First-principles data

Compound  Symmetry  Case  Method  Result
SnSr₄O₆  R3̄c  -  r2SCAN meta-GGA  volume per atom 15 Å3/atom
TlSc₃N  Pm3̄m  (111) facet  r²SCAN+rVV10  work function φ 4.3 eV
CdTi₂C MAX phase  -  -  r2SCAN meta-GGA  shear modulus 69 GPa; Young's modulus of elasticity 174 GPa
Ti3Si  P42/n  -  r2SCAN meta-GGA  Wulff shape elongation 1; equilibrium crystal shape (ECS) flatness 1; Wulff area fraction of the main facet family 24 %; area-weighted mean surface energy from the Wulff construction 2.076 J/m^2; formation energy at a particle size of 5 nm -0.264 eV per atom; Wulff shape sphericity Ψ 0.97